DFT results

formula; system; theory; remark; result
amorphous indium gallium oxide with an atomic In:Ga ratio of 1:5; "O atom (bonded to 1 In and 2 Ga; 3.63 Å from the defect) at an O vacancy holding one H (charge -1; as H on metal; the missing O was bonded to 1 In and 2 Ga; nearest metals Ga at 1.3 Å, Ga at 1.8 Å, In at 2.4 Å, Ga at 3.1 Å and Ga at 3.6 Å)"; HSE06 on r2SCAN geometries; "such values missed their lab check; a learned potential made the glass; the structure isn't a minimum in HSE06; it may ionize in a larger cell; metals trap two of the electrons, and in HSE06 such forms are almost never as stable as charge +1"; ¹⁷O C_Q 4.98 MHz
amorphous indium gallium oxide with an atomic In:Ga ratio of 1:2; "O atom (bonded to 1 In and 2 Ga; 2.83 Å from the defect) at an O vacancy (charge +2; the missing O was bonded to 2 In and 2 Ga; nearest metals In at 2.0 Å, Ga at 2.3 Å, Ga at 2.4 Å, In at 2.5 Å and In at 3.5 Å)"; r²SCAN; "such values missed their lab check; a learned potential made the glass"; "¹⁷O C_Q 5.26 MHz; asymmetry η_Q of the quadrupole coupling tensor 0.10"
amorphous In-Zn oxide (In:Zn = 5:1); "O atom (bonded to 3 In; 3.28 Å from the defect) at an O vacancy (charge +2; the missing O was bonded to 3 In and 1 Zn; nearest metals In at 2.2 Å, In at 2.3 Å, Zn at 2.7 Å, In at 2.7 Å and In at 3.4 Å)"; LAK on r2SCAN geometries; "such values missed their lab check; a learned potential made the glass"; ¹⁷O C_Q 4.32 MHz
amorphous In2O3 (a-In2O3); "O atom (bonded to 3 In; 3.85 Å from the defect) at interstitial H (charge +1; as a hydroxyl; nearest metals In at 2.6 Å, In at 2.7 Å, In at 2.7 Å, In at 2.9 Å and In at 2.9 Å)"; r²SCAN; "such values missed their lab check; a learned potential made the glass"; "¹⁷O C_Q 4.66 MHz; asymmetry η_Q of the quadrupole coupling tensor 0.80"
amorphous phase of In-Ga-Zn-O with 1:3:6 cation stoichiometry; "O atom (bonded to 1 In, 1 Ga and 2 Zn; 2.98 Å from the defect) at an O vacancy with one H 2.5 Å away (charge -1; as H on metal; the missing O was bonded to 1 Ga and 2 Zn; the metals nearest to the vacant site are Zn at 1.3 Å, Ga at 1.7 Å, Ga at 2.8 Å, Zn at 2.9 Å and Zn at 3.4 Å)"; LAK on r2SCAN geometries; "such values missed their lab check; a learned potential made the glass; metals trap two of the electrons, and in HSE06 such forms are almost never as stable as charge +1"; ¹⁷O C_Q 1.63 MHz
amorphous indium zinc oxide with an atomic In:Zn ratio of 1:1; "O atom (bonded to 2 In and 2 Zn; 3.56 Å from the defect) (the lower in coupling of 2 such) at an O vacancy (charge +2; the missing O was bonded to 1 In and 2 Zn; nearest metals Zn at 2.0 Å, Zn at 2.1 Å, In at 2.2 Å, Zn at 3.4 Å and Zn at 3.6 Å)"; LAK on r2SCAN geometries; "such values missed their lab check; a learned potential made the glass; the sign means little, as η is near 1"; ¹⁷O C_Q -1.34 MHz
amorphous In-Ga oxide (In:Ga = 1:1); "O atom (bonded to 2 In and 1 Ga; 2.71 Å from the defect) at an O vacancy holding one H (charge +1; as H on metal; the missing O was bonded to 3 In and 1 Ga; nearest metals In at 2.0 Å, In at 2.1 Å, Ga at 2.4 Å, In at 2.6 Å and In at 3.8 Å)"; LAK on r2SCAN geometries; "such values missed their lab check; a learned potential made the glass"; ¹⁷O C_Q 5.08 MHz
amorphous indium zinc oxide with an atomic In:Zn ratio of 1:2; "O atom (bonded to 2 In and 2 Zn; 3.08 Å from the defect) at interstitial H (charge -1; as H on metal; nearest metals Zn at 1.6 Å, In at 2.2 Å, Zn at 2.4 Å, Zn at 3.1 Å and In at 3.3 Å)"; LAK on r2SCAN geometries; "such values missed their lab check; a learned potential made the glass; usually not the lowest form at this charge"; ¹⁷O C_Q 0.91 MHz